Computed values

Q: What does r2SCAN on r2SCAN+rVV10 geometries give for a surface Hf atom (bonded to 3 O and 3 F, and to O of the adsorbate; 2.5 Å below the adsorbate-free surface's top heavy atom) beside reacted acetic acid (split into C2H3O2 (on Hf) and H (on O)) on amorphous HfO2 with 6.7 F atoms/nm² (coverage 0.84 per nm²) (remark: one small patch, and a learned potential made the glass; the surface is metastable, as it has a lower form; other products may be lower)?
A: The Bader charge of Hf (ground state) is 2.74 e and the Bader charge of Hf (with the core hole, counting its charge) is 2.91 e.